First-principles data

r2SCAN with spin–orbit coupling run on Ca3Cu2Zn2As4 in P-3m1 (remark: The undoped crystal's own electrons and holes change the coefficient by 10 μV/K or more up to 10¹⁸ per cm³ at 300 K, up to 10¹⁹ at 600 K and up to 10²⁰ at 900 K, and the second set's often at heavier doping and lower temperature too. Those values hang on the gap, and on giving electrons and holes the same relaxation time. r2SCAN usually makes a gap too narrow. HSE06 gives these bands a gap of 0.61 eV) finished: undoped conductivity over relaxation time (300 K) = 0.058 ×10¹⁸ per Ω m s, undoped conductivity over relaxation time (600 K) = 0.88 ×10¹⁸ per Ω m s, undoped conductivity over relaxation time (900 K) = 3.0 ×10¹⁸ per Ω m s
HSE06 with spin–orbit coupling run on δ′-NbN finished: undoped conductivity over relaxation time (a, 300 K) = 150 ×10¹⁸ per Ω m s, undoped conductivity over relaxation time (a, 600 K) = 160 ×10¹⁸ per Ω m s, undoped conductivity over relaxation time (a, 900 K) = 160 ×10¹⁸ per Ω m s, undoped conductivity over relaxation time (c, 300 K) = 240 ×10¹⁸ per Ω m s, undoped conductivity over relaxation time (c, 600 K) = 240 ×10¹⁸ per Ω m s, undoped conductivity over relaxation time (c, 900 K) = 240 ×10¹⁸ per Ω m s
r2SCAN with spin–orbit coupling run on BaSmCuS3 in Cmcm finished: undoped conductivity over relaxation time (900 K) = 0.0014 ×10¹⁸ per Ω m s
HSE06 with spin–orbit coupling run on IrSbP in P21/c finished: undoped conductivity over relaxation time (900 K) = 0.0035 ×10¹⁸ per Ω m s
HSE06 with spin–orbit coupling run on CuGeSiP3 in Cm finished: undoped conductivity over relaxation time (third, 300 K) = 0.00067 ×10¹⁸ per Ω m s, undoped conductivity over relaxation time (third, 600 K) = 0.081 ×10¹⁸ per Ω m s, undoped conductivity over relaxation time (third, 900 K) = 0.49 ×10¹⁸ per Ω m s
HSE06 with spin–orbit coupling run on Ca2CuZn2P3 in P63/mmc finished: undoped conductivity over relaxation time (a, 600 K) = 0.0025 ×10¹⁸ per Ω m s, undoped conductivity over relaxation time (a, 900 K) = 0.086 ×10¹⁸ per Ω m s
r2SCAN with spin–orbit coupling run on CuS2F in C2221 (remark: The undoped crystal's own electrons and holes change the coefficient by 10 μV/K or more up to 10²¹ per cm³ at 300 K, up to 10²¹ at 600 K and up to 10²¹ at 900 K, and the second set's often at heavier doping and lower temperature too. Those values, of which some even have their sign reversed, hang on the overlap, and on giving electrons and holes the same relaxation time. r2SCAN can close a real gap. HSE06 gives these bands no gap) finished: undoped conductivity over relaxation time (a, 300 K) = 52 ×10¹⁸ per Ω m s, undoped conductivity over relaxation time (a, 600 K) = 53 ×10¹⁸ per Ω m s, undoped conductivity over relaxation time (a, 900 K) = 54 ×10¹⁸ per Ω m s, undoped conductivity over relaxation time (b, 300 K) = 130 ×10¹⁸ per Ω m s, undoped conductivity over relaxation time (b, 600 K) = 130 ×10¹⁸ per Ω m s, undoped conductivity over relaxation time (b, 900 K) = 130 ×10¹⁸ per Ω m s
r2SCAN with spin–orbit coupling run on SnIrS in P21/c (remark: The undoped crystal's own electrons and holes change the coefficient by 10 μV/K or more up to 10¹⁹ per cm³ at 600 K and up to 10¹⁹ at 900 K, and the second set's often at heavier doping and lower temperature too. Those values hang on the gap, and on giving electrons and holes the same relaxation time. r2SCAN usually makes a gap too narrow. HSE06 gives these bands a gap of 0.70 eV) finished: undoped conductivity over relaxation time (300 K) = 0.0035 ×10¹⁸ per Ω m s, undoped conductivity over relaxation time (600 K) = 0.23 ×10¹⁸ per Ω m s, undoped conductivity over relaxation time (900 K) = 1.2 ×10¹⁸ per Ω m s